First-principles data

Task: estimate the revTPSS result for intermetallic Sr2Ag2Al (Fdd2, orthorhombic).
Answer: theoretical density 5.16 g/cc and DOS at EF 0.81 per eV per atom

Q: What does DFT-HSE06 give for the neodymium gallium antimonide NdGaSb2 (I-42d, tetragonal)?
A: The theoretical density is 7.15 g/cc and the energy relative to the most stable decomposition products is 65 meV atom⁻¹.
Experiment gives NdGaSb2 (tetragonal, I41/amd) a density of 7.209 g/cm³ (single crystal, calculated from X-ray cell).

Q: What does r2SCAN+rVV10 give for RbLi2PTe4 (I-42m, tetragonal)?
A: The theoretical density is 4.16 g/cc, the energy relative to the most stable decomposition products is 69 meV atom⁻¹ and the cohesive energy is 2.86 eV atom⁻¹.

Task: estimate the r2SCAN+rVV10 result for Bi23WTe24Se24 (P1, triclinic).
Answer: theoretical density 7.27 g/cc, energy relative to the most stable decomposition products 79 meV atom⁻¹, cohesive energy 2.92 eV atom⁻¹ and DOS at EF 0.07 per eV per atom

Task: estimate the DFT-r2SCAN result for double perovskite La2ZnTiO6.
Answer: theoretical density 6.52 g/cc, energy relative to the most stable decomposition products 34 meV atom⁻¹ and cohesive energy 6.34 eV atom⁻¹

Q: What does DFT-r2SCAN give for the scandium rhodium antimonide ScRhSb (Pnma, orthorhombic)?
A: The theoretical density is 7.76 g/cc, the energy relative to the most stable decomposition products is 62 meV atom⁻¹, the cohesive energy is 4.97 eV atom⁻¹ and the DOS at EF is 0.43 per eV per atom.

Task: estimate the r2SCAN+rVV10 result for NdZnPO (R-3m, rhombohedral).
Answer: theoretical density 6.05 g/cc and energy relative to the most stable decomposition products -98 meV atom⁻¹

Q: What does r2SCAN+rVV10 give for CuPS3 (P42/mnm, tetragonal)?
A: The theoretical density is 3.11 g/cc, the energy relative to the most stable decomposition products is -6 meV atom⁻¹ and the cohesive energy is 3.69 eV atom⁻¹.